crystal & space group & case & method & theoretical energy band gap [eV] \\
\hline
Cu$_{3}$Pb & Pmmn & - & r2SCAN meta-GGA & 0.00 \\
MnAlPb & P4/nmm & - & GGA-PBEsol & 0.00 \\
Re7Fe & Fm-3m & on the lattice of Mn7Fe & MS-PBEl & 0.00 \\
Bi2As2Se3Te3 & R3m & - & HSE06 hybrid DFT & 0.59 \\